Rb3(SO4)F in I4/mcm by r²SCAN -> density-of-states mass of conduction electrons 0.46 m_0, effective conduction band density of states (300 K) 7.9e+18 per cm³, energy separation between the two lowest conduction bands 1.96 eV, m$_h$* 6.6 m_0, hole density-of-states effective mass 14 m_0, N$_v$ at 300 K 1.4e+21 per cm³
AcHBrCl in R3m by r2SCAN+rVV10 -> density-of-states mass of conduction electrons 0.83 m_0, effective conduction band density of states (300 K) 1.9e+19 per cm³, energy separation between the two lowest conduction bands 0.46 eV, m$_h$* 3.0 m_0, hole density-of-states effective mass 9.9 m_0, N$_v$ at 300 K 7.8e+20 per cm³
CaAgP$_3$O$_9$ in P$\bar{1}$ by r²SCAN -> density-of-states mass of conduction electrons 0.62 m_0, effective conduction band density of states (300 K) 1.2e+19 per cm³, energy separation between the two lowest conduction bands 2.10 eV, m$_h$* 9.0 m_0, hole density-of-states effective mass 7.1 m_0, N$_v$ at 300 K 4.7e+20 per cm³
RbLaSiTe4 in P21/m by r2SCAN+rVV10 -> density-of-states mass of conduction electrons 0.65 m_0, effective conduction band density of states (300 K) 1.3e+19 per cm³, energy separation between the two lowest conduction bands 0.32 eV, m$_h$* 0.53 m_0, hole density-of-states effective mass 0.95 m_0, N$_v$ at 300 K 2.3e+19 per cm³
Ni$_3$PtO$_2$(BO$_3$)$_2$ in C2/m by r2SCAN+U -> density-of-states mass of conduction electrons 16 m_0, effective conduction band density of states (300 K) 1.7e+21 per cm³, splitting between the lowest CB and the next like-spin CB 0.00 eV, m$_h$* 6.7 m_0, hole density-of-states effective mass 10 m_0, N$_v$ at 300 K 8.3e+20 per cm³
SrHgGeS4 in Ama2 by r2SCAN+rVV10 -> density-of-states mass of conduction electrons 0.87 m_0, effective conduction band density of states (300 K) 2e+19 per cm³, energy separation between the two lowest conduction bands 0.43 eV, m$_h$* 0.75 m_0, hole density-of-states effective mass 0.98 m_0, N$_v$ at 300 K 2.4e+19 per cm³
CsRbCa2Bi2 in P4mm by r2SCAN+rVV10 -> density-of-states mass of conduction electrons 0.19 m_0, effective conduction band density of states (300 K) 2.1e+18 per cm³, energy separation between the two lowest conduction bands 0.70 eV, m$_h$* 3.1 m_0, hole density-of-states effective mass 9.0 m_0, N$_v$ at 300 K 6.8e+20 per cm³
YNb$_2$O$_5$N in P1 by r²SCAN -> density-of-states mass of conduction electrons 9.8 m_0, effective conduction band density of states (300 K) 7.7e+20 per cm³, energy separation between the two lowest conduction bands 0.01 eV, m$_h$* 6.6 m_0, hole density-of-states effective mass 4.9 m_0, N$_v$ at 300 K 2.8e+20 per cm³
Li$_2$ZnGeO$_4$ in Pc by r²SCAN -> density-of-states mass of conduction electrons 0.43 m_0, effective conduction band density of states (300 K) 7.1e+18 per cm³, energy separation between the two lowest conduction bands 2.97 eV, m$_h$* 4.1 m_0, hole density-of-states effective mass 5.2 m_0, N$_v$ at 300 K 3e+20 per cm³
Li$_3$FeV(PO$_4$)$_2$F$_2$ in P$\bar{1}$ by r2SCAN+U -> density-of-states mass of conduction electrons 10 m_0, effective conduction band density of states (300 K) 8e+20 per cm³, splitting between the lowest CB and the next like-spin CB 1.27 eV, hole density-of-states effective mass 18 m_0, N$_v$ at 300 K 1.9e+21 per cm³, separation of the two highest valence bands in the VBM spin channel 0.64 eV
C$_{10}$H$_9$Br$_4$N$_3$Pt in P2$_1$/m by r2SCAN+rVV10 -> density-of-states mass of conduction electrons 2.5 m_0, effective conduction band density of states (300 K) 9.8e+19 per cm³, energy separation between the two lowest conduction bands 0.00 eV, m$_h$* 2.2 m_0, hole density-of-states effective mass 5.3 m_0, N$_v$ at 300 K 3.1e+20 per cm³
TbTaO4 in C2/c by r²SCAN -> density-of-states mass of conduction electrons 2.9 m_0, effective conduction band density of states (300 K) 1.3e+20 per cm³, energy separation between the two lowest conduction bands 0.07 eV, m$_h$* 2.2 m_0, hole density-of-states effective mass 2.7 m_0, N$_v$ at 300 K 1.1e+20 per cm³
C$_5$H$_{10}$N$_2$O$_6$ in P2$_1$ by r2SCAN+rVV10 -> density-of-states mass of conduction electrons 21 m_0, effective conduction band density of states (300 K) 2.4e+21 per cm³, energy separation between the two lowest conduction bands 0.00 eV, m$_h$* 10 m_0, hole density-of-states effective mass 9.6 m_0, N$_v$ at 300 K 7.4e+20 per cm³
CoPO$_4$ in Pna2$_1$ by r2SCAN+U -> density-of-states mass of conduction electrons 9.0 m_0, effective conduction band density of states (300 K) 6.8e+20 per cm³, splitting between the lowest CB and the next like-spin CB 0.00 eV, m$_h$* 9.6 m_0, hole density-of-states effective mass 9.1 m_0, N$_v$ at 300 K 6.9e+20 per cm³
K$_3$Cu$_3$Nb$_2$S$_8$ in C2/c by r2SCAN+rVV10 -> density-of-states mass of conduction electrons 5.7 m_0, effective conduction band density of states (300 K) 3.5e+20 per cm³, energy separation between the two lowest conduction bands 0.00 eV, m$_h$* 2.8 m_0, hole density-of-states effective mass 5.4 m_0, N$_v$ at 300 K 3.2e+20 per cm³
CrTaO$_4$ in P2$_1$/c by r2SCAN+U -> density-of-states mass of conduction electrons 1.2 m_0, effective conduction band density of states (300 K) 3.4e+19 per cm³, splitting between the lowest CB and the next like-spin CB 0.00 eV, m$_h$* 5.0 m_0, hole density-of-states effective mass 4.9 m_0, N$_v$ at 300 K 2.7e+20 per cm³
C$_{12}$H$_{15}$NO in P2$_1$ by r2SCAN+rVV10 -> density-of-states mass of conduction electrons 14 m_0, effective conduction band density of states (300 K) 1.3e+21 per cm³, energy separation between the two lowest conduction bands 0.04 eV, m$_h$* 6.4 m_0, hole density-of-states effective mass 10 m_0, N$_v$ at 300 K 8.1e+20 per cm³
NaLiTeS3 in P21/m by r²SCAN -> density-of-states mass of conduction electrons 0.46 m_0, effective conduction band density of states (300 K) 7.9e+18 per cm³, energy separation between the two lowest conduction bands 0.41 eV, m$_h$* 1.2 m_0, hole density-of-states effective mass 4.0 m_0, N$_v$ at 300 K 2e+20 per cm³
Cs$_4$KH$_3$F$_2$ in Immm by r2SCAN+rVV10 -> density-of-states mass of conduction electrons 1.8 m_0, effective conduction band density of states (300 K) 5.8e+19 per cm³, energy separation between the two lowest conduction bands 0.13 eV, m$_h$* 1.6 m_0, hole density-of-states effective mass 2.7 m_0, N$_v$ at 300 K 1.1e+20 per cm³
Ba$_2$AgInTe$_5$ in Cmc2$_1$ by r2SCAN+rVV10 -> density-of-states mass of conduction electrons 1.3 m_0, effective conduction band density of states (300 K) 3.9e+19 per cm³, energy separation between the two lowest conduction bands 0.23 eV, m$_h$* 0.89 m_0, hole density-of-states effective mass 1.7 m_0, N$_v$ at 300 K 5.5e+19 per cm³
Cu$_2$ZnGeSe$_2$S$_2$ in Pmn2$_1$ by r²SCAN -> density-of-states mass of conduction electrons 0.14 m_0, effective conduction band density of states (300 K) 1.3e+18 per cm³, energy separation between the two lowest conduction bands 0.38 eV, m$_h$* 0.67 m_0, hole density-of-states effective mass 0.89 m_0, N$_v$ at 300 K 2.1e+19 per cm³
Tl$_2$NiHfO$_6$ in R3 by r2SCAN+U -> density-of-states mass of conduction electrons 0.30 m_0, effective conduction band density of states (300 K) 4.1e+18 per cm³, splitting between the lowest CB and the next like-spin CB 1.62 eV, m$_h$* 3.1 m_0, hole density-of-states effective mass 3.8 m_0, N$_v$ at 300 K 1.9e+20 per cm³
Ba₃FeUS₆ (barium iron uranium sulfide) in R3̄c, rhombohedral by r2SCAN+rVV10 -> density-of-states mass of conduction electrons 2.7 m_0, effective conduction band density of states (300 K) 1.1e+20 per cm³, splitting between the lowest CB and the next like-spin CB 0.14 eV, m$_h$* 9.5 m_0, hole density-of-states effective mass 7.6 m_0, N$_v$ at 300 K 5.2e+20 per cm³
NaPuO(PO$_4$) in C2/c by r²SCAN -> density-of-states mass of conduction electrons 9.0 m_0, effective conduction band density of states (300 K) 6.7e+20 per cm³, splitting between the lowest CB and the next like-spin CB 0.19 eV, separation between E$_c$↑ and E$_c$↓ 1.36 eV, m$_h$* 6.0 m_0, hole density-of-states effective mass 10 m_0